Q: What does r²SCAN give for a dilute solid solution of zirconium in Fe2AlB2 MAB phase (remark: it replaces Al; with a chemical potential of -0.51 eV for the replaced atom)?
A: The heat of solution from its element is 0.63 eV.

Task: estimate the r²SCAN result for a dilute solid solution of nickel in Nb3VS6 in P6_322 (remark: it replaces V; with a chemical potential of -2.85 eV for the replaced atom).
Answer: heat of solution from its element -0.77 eV

Task: estimate the r²SCAN result for a dilute solid solution of niobium in body-centered cubic molybdenum (remark: it replaces Mo).
Answer: heat of solution from its element -0.44 eV, heat of solution at saturation -0.02 eV, change of volume 2.0 Å³ per solute atom and strongest binding with a neighbouring vacancy -0.03 eV

Q: What does r²SCAN give for a dilute Pt solute in ZrSi2 in Cmcm (remark: it replaces Si; with a chemical potential of -0.01 eV for the replaced atom)?
A: The heat of solution from its element is -0.88 eV.

Task: estimate the r²SCAN result for a dilute solid solution of gallium in NiAs-type rhodium monotelluride (remark: it replaces Te; with a chemical potential of -0.73 eV for the replaced atom).
Answer: heat of solution from its element -1.20 eV

Q: What does r²SCAN give for a dilute B_Si center in Zr5Si4 in P4_12_12 (remark: with a chemical potential of -1.24 eV for the replaced atom)?
A: The heat of solution from its element is 0.21 eV.

Q: What does r²SCAN give for a dilute Mg_Ti center in rock-salt titanium(IV) carbide in Fm-3m (remark: with a chemical potential of -1.96 eV for the replaced atom)?
A: The heat of solution from its element is 2.72 eV.

Task: estimate the r²SCAN result for a dilute Ge solute in BaNb7O9 in P4/mmm (remark: it replaces Nb; with a chemical potential of -0.13 eV for the replaced atom).
Answer: heat of solution from its element 2.90 eV

Q: What does r²SCAN give for a dilute solid solution of antimony in Nb3Si in I-4 (remark: it replaces Si; with a chemical potential of -1.97 eV for the replaced atom)?
A: The heat of solution from its element is -0.65 eV.

Q: What does r²SCAN give for a dilute solid solution of antimony in ZrCuSiAs in P4/nmm (remark: it replaces Si; with a chemical potential of 0.0 eV for the replaced atom)?
A: The heat of solution from its element is 0.70 eV.

Q: What does r²SCAN give for a dilute solid solution of tin in YFe2Al10 in Cmcm (remark: it replaces Al; with a chemical potential of -0.11 eV for the replaced atom)?
A: The heat of solution from its element is 0.72 eV.

Task: estimate the r²SCAN result for a dilute solid solution of phosphorus in tau7-Fe2Al3Si3 (remark: it replaces Si; with a chemical potential of 0.0 eV for the replaced atom).
Answer: heat of solution from its element -0.15 eV

Q: What does r²SCAN give for a dilute solid solution of phosphorus in Zr2TaRu5Si2 in P4/mbm (remark: it replaces Si; with a chemical potential of -1.73 eV for the replaced atom)?
A: The heat of solution from its element is -1.83 eV.

Task: estimate the r²SCAN result for a dilute solid solution of phosphorus in Nb4CuSi in P4/mcc (remark: it replaces Cu; with a chemical potential of -0.03 eV for the replaced atom).
Answer: heat of solution from its element -3.50 eV

Q: What does r²SCAN give for a dilute solid solution of aluminum in LaRu2As2 in I4/mmm (remark: it replaces As; with a chemical potential of -0.68 eV for the replaced atom)?
A: The heat of solution from its element is -0.48 eV.

Task: estimate the r²SCAN result for a dilute solid solution of tungsten in WC-type molybdenum monophosphide (remark: it replaces Mo; with a chemical potential of -1.16 eV for the replaced atom).
Answer: heat of solution from its element -0.63 eV

Task: estimate the r²SCAN result for a dilute solid solution of silicon in antiperovskite manganese copper nitride in Pm-3m (remark: it replaces Cu; with a chemical potential of 0.0 eV for the replaced atom).
Answer: heat of solution from its element 0.04 eV

Task: estimate the r²SCAN result for a dilute solid solution of silicon in SrRuO3 (monostrontium ruthenate) in R-3c (remark: it replaces Ru; with a chemical potential of -1.2 eV for the replaced atom).
Answer: heat of solution from its element -5.56 eV

Task: estimate the r²SCAN+rVV10 result for a dilute solid solution of zirconium in Sb8Te9 in R-3m (remark: it replaces Sb; with a chemical potential of -0.02 eV for the replaced atom).
Answer: heat of solution from its element -1.87 eV

Task: estimate the r²SCAN result for a dilute solid solution of zirconium in β-elemental tin in I4_1/amd (remark: it replaces Sn).
Answer: heat of solution from its element 0.25 eV and change of volume -2.3 Å³ per solute atom

Q: What does r²SCAN give for a dilute solid solution of gold in D022 titanium trialuminide in I4/mmm (remark: it replaces Al; with a chemical potential of -0.31 eV for the replaced atom)?
A: The heat of solution from its element is -0.12 eV.

Q: What does r²SCAN give for a dilute solid solution of rhodium in θ-copper dialuminide in I4/mcm (remark: it replaces Cu; with a chemical potential of -0.48 eV for the replaced atom)?
A: The heat of solution from its element is -2.07 eV.

Task: estimate the r²SCAN result for a dilute Nb solute in FePd2 in I4/mmm (remark: it replaces Fe; with a chemical potential of -0.19 eV for the replaced atom).
Answer: heat of solution from its element -0.69 eV

Q: What does r²SCAN give for a dilute solid solution of copper in SrPdSn3 in I4mm (remark: it replaces Pd; with a chemical potential of -1.14 eV for the replaced atom)?
A: The heat of solution from its element is 0.09 eV.

Q: What does r²SCAN give for a dilute solid solution of gold in Mo9Se11 in P6_3/m (remark: it replaces Se; with a chemical potential of -1.12 eV for the replaced atom)?
A: The heat of solution from its element is 0.71 eV.

Task: estimate the r²SCAN result for a dilute Ir solute in Ta3B2 in P4/mbm (remark: it replaces Ta; with a chemical potential of -0.17 eV for the replaced atom).
Answer: heat of solution from its element -0.19 eV

Task: estimate the r²SCAN result for a dilute solid solution of aluminum in PrRhIn5 in P4/mmm (remark: it replaces In; with a chemical potential of -0.39 eV for the replaced atom).
Answer: heat of solution from its element -0.34 eV

Q: What does r²SCAN give for a dilute solid solution of tellurium in η2-CuAl (remark: it replaces Al; with a chemical potential of -0.26 eV for the replaced atom)?
A: The heat of solution from its element is 1.84 eV.

Task: estimate the r²SCAN result for a dilute solid solution of copper in NbO (niobium(II) oxide) in Pm-3m (remark: it replaces Nb; with a chemical potential of -0.38 eV for the replaced atom).
Answer: heat of solution from its element 1.99 eV

Task: estimate the r²SCAN result for a dilute solid solution of aluminum in TiW7 in P4/mmm (remark: it replaces W; with a chemical potential of -0.03 eV for the replaced atom).
Answer: heat of solution from its element 0.34 eV

Q: What does r²SCAN+rVV10 give for a dilute solid solution of tin in delta-Sb2Te (remark: it replaces Sb; with a chemical potential of 0.0 eV for the replaced atom)?
A: The heat of solution from its element is -0.55 eV.

Task: estimate the r²SCAN result for a dilute solid solution of sulfur in CrB-type manganese monoboride (remark: it replaces B; with a chemical potential of -0.92 eV for the replaced atom).
Answer: heat of solution from its element 1.57 eV